DFT results

We ran HSE on LiGe3SbTe5 in P1 and found that its average volume per atom is 28.2 Å³ per atom. We ran r2SCAN+rVV10 on the neutral point defect V_W in SrWN₃ in P1 (W-rich) and found that its E_form is 3.56 eV. When CaSb₄Te₇ in P3̄m1 is calculated with r²SCAN, the density is 5.77 g/cm³, the energy relative to the most stable decomposition products is 19 meV atom⁻¹ and the cohesive energy is 2.75 eV per atom. We ran a fit to the RPA's screening (on r2SCAN's bands) on MgTiN₂ in R3̄m and found that its inverse screening radius is 1.45 Å⁻¹. When Ti₃Al₅ in Pmmm is calculated with r²SCAN, the modulus of rigidity is 87 GPa and the E is 210 GPa. We ran r²SCAN on CuTiO₃ in P2₁/c and found that its density is 4.90 g/cm³, its energy relative to the most stable decomposition products is 92 meV atom⁻¹ and its cohesive energy is 5.63 eV per atom. When RaInAlSe₄ in P4/nbm is calculated with r2SCAN+rVV10, the minimum eigenvalue of the hole effective-mass tensor is 0.99 m_e, the largest principal effective mass of holes is 1.27 m_e, the energy separation between the VBM and the opposite-spin valence band edge is 0.00 eV and the vertical energy spacing from the valence band edge to the next band below is 0.00 eV. We ran r²SCAN on a (100) slab of AlCr₄Se₈ in F4̄3m (remark: on (100), nearest to Se) and found that its DFT-r2SCAN energy of side-by-side CH₄ dissociation products is 1.71 eV.